Calculated properties

* a-Ga-Zn-O (cation ratio Ga:Zn = 2:1), O atom (bonded to 2 Ga and 1 Zn; 3.02 Å from the defect) at an O vacancy with one H 4.1 Å away (charge -1; as H on metal; the missing O was bonded to 2 Ga and 1 Zn; the metals nearest to the vacant site are Zn at 1.3 Å, Ga at 1.4 Å, Ga at 2.5 Å, Ga at 3.3 Å and Ga at 3.7 Å): LAK on r2SCAN geometries (remark: such values missed their lab check; a learned potential made the glass; metals trap two of the electrons; includes a lasting rearrangement of the glass) quadrupole coupling C_Q of ¹⁷O 5.20 MHz
* a-In-Ga-O (cation ratio In:Ga = 2:1), O atom (bonded to 3 In; 1.90 Å from the defect) at interstitial H (charge -1; as a hydroxyl; nearest metals Ga at 2.5 Å, In at 2.7 Å, In at 2.8 Å, In at 3.0 Å and In at 3.1 Å): HSE06 on r2SCAN geometries (remark: such values missed their lab check; a learned potential made the glass; it may ionize in a larger cell; metals trap two of the electrons, and in HSE06 such forms are almost never as stable as charge +1; includes a lasting rearrangement of the glass) quadrupole coupling C_Q of ¹⁷O 3.51 MHz
* amorphous In-Ga-Zn-O (In:Ga:Zn = 5:1:3), O atom (bonded to 3 In and 1 Zn at 2.07 to 2.26 Å), pristine structure from quench run 6: LAK on r2SCAN geometries (remark: such values missed their lab check; a learned potential made the glass) quadrupole coupling C_Q of ¹⁷O 2.10 MHz
* amorphous In-Ga oxide (In:Ga = 1:2), O atom (bonded to 1 In and 2 Ga; 2.88 Å from the defect) at interstitial H (charge +1; as a hydroxyl; nearest metals Ga at 2.3 Å, Ga at 2.7 Å, In at 2.7 Å, Ga at 2.8 Å and Ga at 2.9 Å): r2SCAN meta-GGA (remark: such values missed their lab check; a learned potential made the glass; includes a lasting rearrangement of the glass) quadrupole coupling C_Q of ¹⁷O 5.95 MHz, field-gradient asymmetry η 0.20
* a-In-Zn-O (cation ratio In:Zn = 1:3), O atom (bonded to 1 In and 3 Zn; 2.94 Å from the defect) at an O vacancy with one H 3.4 Å away (charge -1; as H on metal; the missing O was bonded to 3 In and 1 Zn; the metals nearest to the vacant site are In at 1.7 Å, Zn at 2.0 Å, Zn at 2.2 Å, Zn at 2.7 Å and Zn at 3.0 Å): LAK on r2SCAN geometries (remark: such values missed their lab check; a learned potential made the glass; it may ionize in a larger cell; metals trap two of the electrons, and in HSE06 such forms are almost never as stable as charge +1) quadrupole coupling C_Q of ¹⁷O 3.89 MHz
* amorphous form of Ga2O3, O atom (bonded to 3 Ga at 1.90 to 1.92 Å), pristine structure from quench run 8: LAK on r2SCAN geometries (remark: such values missed their lab check; a learned potential made the glass) quadrupole coupling C_Q of ¹⁷O 5.76 MHz
* amorphous In-Ga-Zn-O (In:Ga:Zn = 1:3:6), O atom (bonded to 1 Ga and 2 Zn; to 1 Ga and 3 Zn without the defect; 2.10 Å from the defect) at an O vacancy (charge +2; the missing O was bonded to 1 Ga and 2 Zn; nearest metals Zn at 2.3 Å, Zn at 2.4 Å, Zn at 2.9 Å, Ga at 3.0 Å and Ga at 3.1 Å): LAK on r2SCAN geometries (remark: such values missed their lab check; a learned potential made the glass; includes a lasting rearrangement of the glass) quadrupole coupling C_Q of ¹⁷O -4.62 MHz
* amorphous In-Ga-Zn-O (In:Ga:Zn = 2:3:1), O atom (bonded to 3 Ga; 3.32 Å from the defect) at an O vacancy holding one H (charge -1; as H on metal; the missing O was bonded to 1 In, 2 Ga and 1 Zn; nearest metals Zn at 1.6 Å, Ga at 2.0 Å, Ga at 2.1 Å, In at 2.5 Å and Ga at 2.9 Å): r2SCAN meta-GGA (remark: such values missed their lab check; a learned potential made the glass; it may ionize in a larger cell; metals trap two of the electrons, and in HSE06 such forms are almost never as stable as charge +1) quadrupole coupling C_Q of ¹⁷O 5.29 MHz, field-gradient asymmetry η 0.47